DFT results

When a surface Ru atom (bonded to 2 H and 9 Ru; level with the adsorbate-free surface's top heavy atom; one of 2 alike) beside reacted trisilylamine (split into H6NSi3 (on Ru) and 3 × H (on Ru)) on clean (0001) surface of ruthenium (0.99 nm⁻² coverage) is calculated with r2SCAN+rVV10 (remark: other products may be lower), the distance from Ru to its nearest bonded H neighbour is 1.94 Å, the length of the longest ruthenium–hydrogen bond is 1.99 Å, the shortest Ru–Ru bond length is 2.58 Å and the largest bond length d(Ru–Ru) is 2.73 Å.